{"formula": "Cs2(O2)Br", "sg": "C2/m", "xc": "r²SCAN+rVV10", "enthalpy of formation [eV/atom]": -1.40}
{"formula": "BaNb2O6", "sg": "P4/m", "xc": "r2SCAN", "enthalpy of formation [eV/atom]": -3.09}
{"formula": "C4H8N2O5", "sg": "Pnma", "xc": "r²SCAN+rVV10", "enthalpy of formation [eV/atom]": -0.75}
{"formula": "MnCrSb2O8", "sg": "#65", "xc": "r²SCAN+U", "enthalpy of formation [eV/atom]": -1.90}
{"formula": "SnSe", "sg": "#87", "xc": "r²SCAN+rVV10", "enthalpy of formation [eV/atom]": -0.36, "expt.": "SnSe (Pnma): formation enthalpy -91 kJ/mol, or -0.472 eV/atom"}
{"formula": "K3LiPb2O6", "sg": "C2/m", "xc": "r2SCAN", "enthalpy of formation [eV/atom]": -1.46}
{"formula": "C6H12N2O8S2", "sg": "#2", "xc": "r²SCAN+rVV10", "enthalpy of formation [eV/atom]": -0.69}
{"formula": "Na3Ni2PtO6", "sg": "#12", "xc": "r²SCAN+U", "enthalpy of formation [eV/atom]": -1.38}
{"formula": "Cs3GdSb2O6", "sg": "#164", "xc": "r2SCAN", "enthalpy of formation [eV/atom]": -2.11}
{"formula": "MgNi2Al2", "sg": "#127", "xc": "r2SCAN", "enthalpy of formation [eV/atom]": -0.46}
{"formula": "CaLaNi4Si2", "sg": "#187", "xc": "r2SCAN", "enthalpy of formation [eV/atom]": -0.59}
{"formula": "Cs4Hg3Cl10", "sg": "#139", "xc": "r²SCAN+rVV10", "enthalpy of formation [eV/atom]": -1.60}